compound & theory & lowest ω_opt(Γ) (< 0 if imaginary) [1/cm] \\
\hline
omega-niobium metal & GFN1-xTB (tight binding) & -115.9 \\